Simulation summary

V3Mo2Ru [Cmmm], (010) surface, 12.8 Å film by SG4 -> work function 4.5 eV